First-principles data

Compound, Space group, Theory, Static dielectric constant κ
Ca₂MgSiF₂, P6₃/mmc, r2SCAN, 26.8
MgAlF₅, C2/c, r2SCAN, 7.8